DFT results

compound & case & functional & a (fixed at the monolayer value) [angstrom] \\
\hline
5-layer stack of WSe2 in AbA CaC AbA BaB AcA stacking & stacking notation starts at the bottom, capitals mark anions & r2SCAN+rVV10 & 3.303 \\